Calculated properties

Calculations on MgO₂Sr [P3₁21, No. 152] (partner: Ag(111), face: (0 1 2)) with r²SCAN yield an adhesion work on the Ag(111) surface (r2SCAN meta-GGA) of 0.77 J m⁻².